DFT results

## MgCd₂Te₂Se (space group P1)
PBEsol results
formation energy: -0.60 eV per atom

## In₃GaAl₈As₁₂ (space group Cm)
PBEsol results
formation energy: -0.36 eV per atom